Calculated properties

vdW-DF-cx predicts that NiRh3Al8 (No. 221) has an average DOS within approximately ±0.4 eV of the Fermi level of 0.452 states/eV per atom.

r²SCAN gives substitutional scandium on the titanium site in TiNi2ZnAl4 (No. 139) (substituted fraction x = 1/4) an average DOS within approximately ±0.4 eV of the Fermi level of 0.417 states/eV per atom.

PBEsol gives substitutional manganese on the copper site in rhombohedral LaCuO3 (substituted fraction x = 1/8) an average DOS within approximately ±0.4 eV of the Fermi level of 0.283 states/eV per atom, an electron spin polarization in an energy window around EF of 6.01 %, a net spin magnetic moment per cell of 3.702 Bohr magnetons and a max. atomic spin moment ms of 2.446 Bohr magnetons.

PBEsol gives PdTe (No. 160) an average DOS within approximately ±0.4 eV of the Fermi level of 0.458 states/eV per atom.

r2SCAN+SOC predicts that a neutral Cu-on-Ir antisite (site 2 of 3) in La4Ir3Cu (Pmm2) (32-atom cell) has an average DOS within approximately ±0.4 eV of the Fermi level of 0.613 states/eV per atom.

r²SCAN gives substitutional phosphorus on the tellurium site in La3Te2S (No. 164) (substituted fraction x = 1/8) an average DOS within approximately ±0.4 eV of the Fermi level of 0.580 states/eV per atom.

r2SCAN+D3(BJ)-ATM predicts that neutral vanadium on the tungsten site in Ta2V3W (No. 166) (24-site supercell) has an average DOS within approximately ±0.4 eV of the Fermi level of 0.939 states/eV per atom.

LDA predicts that Pd3TeS2 (No. 155) has an average DOS within approximately ±0.4 eV of the Fermi level of 0.577 states/eV per atom.

PBEsol predicts that a neutral missing yttrium atom (site 1 of 2) in Y3Ag2Si4 (No. 12) (27-site supercell) has an average DOS within approximately ±0.4 eV of the Fermi level of 0.377 states/eV per atom.

SOGGA gives B2 CoAl (Pm-3m) an average DOS within approximately ±0.4 eV of the Fermi level of 0.499 states/eV per atom.

r²SCAN predicts that substitutional tungsten on the scandium site in Sc4Ir7Ge6 (No. 229) (substituted fraction x = 1/8) has an average DOS within approximately ±0.4 eV of the Fermi level of 0.415 states/eV per atom.

PBEsol gives Mg4LaY (No. 216) an average DOS within approximately ±0.4 eV of the Fermi level of 1.052 states/eV per atom.

r2SCAN+rVV10 gives ZrTiNbN3 (I4mm) an average DOS within approximately ±0.4 eV of the Fermi level of 0.366 states/eV per atom.

PBEsol predicts that substitutional cobalt on the platinum site in PuPt2 (No. 227) (substituted fraction x = 1/16) (remark: doubtful) has an average DOS within approximately ±0.4 eV of the Fermi level of 2.227 states/eV per atom, an electron spin polarization in an energy window around EF of 79.97 %, a net spin magnetic moment per cell of 40.28 Bohr magnetons and a max. atomic spin moment ms of 4.990 Bohr magnetons.

r²SCAN gives TiNiPdSiGe (No. 44) an average DOS within approximately ±0.4 eV of the Fermi level of 0.593 states/eV per atom and a ΔE_mix vs. I4mm TiNi2SiGe and I4mm TiPd2SiGe of 25.55 meV per atom.

r2SCAN+D3(BJ)-ATM predicts that substitutional tungsten on the tantalum site (site 1 of 3) in TiTa3Nb2C3 (No. 156) (substituted fraction x = 1/12) has an average DOS within approximately ±0.4 eV of the Fermi level of 0.421 states/eV per atom.

LDA gives a neutral missing scandium atom in Sc4TiAs5 (No. 87) (40-site supercell) an average DOS within approximately ±0.4 eV of the Fermi level of 0.283 states/eV per atom.

r2SCAN+rVV10 predicts that a neutral missing aluminum atom (next to 8 Al and 4 Cu) in IrCuAl6 (No. 123) (32-site supercell) has an average DOS within approximately ±0.4 eV of the Fermi level of 0.383 states/eV per atom.

HSE06 predicts that La3Ag2Al7 (No. 166) has an average DOS within approximately ±0.4 eV of the Fermi level of 0.331 states/eV per atom.

r²SCAN predicts that Ti4Cu3Ag3 (No. 38) (remark: not the ground state) has an average DOS within approximately ±0.4 eV of the Fermi level of 0.669 states/eV per atom, an electron spin polarization in an energy window around EF of 4.29 % and a max. atomic spin moment ms of 0.712 Bohr magnetons.

LDA gives Ti8Si2C3N (No. 8) an average DOS within approximately ±0.4 eV of the Fermi level of 0.464 states/eV per atom and a ΔE_mix vs. Cmcm Ti4SiN2 and Cmcm Ti4SiC2 of -7.474 meV per atom.

HSE12s predicts that PtB (No. 69) has an average DOS within approximately ±0.4 eV of the Fermi level of 0.092 states/eV per atom.

PBEsol predicts that a neutral Sr vacancy in SrPdP (P-6m2) (24-atom cell) has an average DOS within approximately ±0.4 eV of the Fermi level of 0.557 states/eV per atom.

PBEsol predicts that substitutional cobalt on the nickel site (site 3 of 3) in Pt4PdNi3Ge8 (No. 8) (substituted fraction x = 1/6) has an average DOS within approximately ±0.4 eV of the Fermi level of 0.292 states/eV per atom.

HSE12s predicts that a neutral missing germanium atom (4-fold site) in Sr2Au4Ge3As (No. 115) (30-site supercell) has an average DOS within approximately ±0.4 eV of the Fermi level of 0.341 states/eV per atom.

r²SCAN predicts that a neutral missing antimony atom (site 2 of 2) in Au4In3Sn3Sb2 (No. 8) (36-site supercell) has an average DOS within approximately ±0.4 eV of the Fermi level of 0.382 states/eV per atom.

HSE06 gives neutral gallium on the calcium site in Ca2Rh3NiGa4 (No. 115) (30-site supercell) an average DOS within approximately ±0.4 eV of the Fermi level of 0.296 states/eV per atom.

HISS predicts that a neutral Te vacancy (site 1 of 2) in Y8SiBi3Te4 (R-3m) (32-atom cell) has an average DOS within approximately ±0.4 eV of the Fermi level of 0.363 states/eV per atom.

r²SCAN gives MgPt2Si2 (C2/m) an average DOS within approximately ±0.4 eV of the Fermi level of 0.263 states/eV per atom.

HSE06 predicts that a neutral missing carbon atom (site 1 of 3) in Hf8C5N3 (No. 166) (32-site supercell) has an average DOS within approximately ±0.4 eV of the Fermi level of 0.190 states/eV per atom.

PBEsol predicts that a neutral missing molybdenum atom in MoPd4 (No. 166) (35-site supercell) has an average DOS within approximately ±0.4 eV of the Fermi level of 1.116 states/eV per atom.

HSE06 gives a neutral Ag-on-Pd antisite (next to 4 Ag, 2 Bi and 6 Pd) in Pd5Ag2Bi (C2/m) (32-atom cell) an average DOS within approximately ±0.4 eV of the Fermi level of 0.309 states/eV per atom.